First-principles data

Compound & Space group & Case & Functional & Ionization potential [eV] \\
\hline
Mo2AsTe4 & R-3m & (0001) surface plane & r2SCAN+rVV10 & 4.6 \\